DFT results

Crystal & Method & Remark & Pair binding energy (neutral defects, energy released on pairing) [eV] \\
\hline
in-plane O_S + V_S pair in a suspended 2H-MoS2 monolayer & rev-vdW-DF2 & not checked against measurements & 0.03 \\